Simulation summary

[r²SCAN] α-CuGaO2, neutral O vacancy (VO), O-rich: unrelaxed E_form = 5.33 eV, total magnetic moment change ΔM = 0.0 μ_B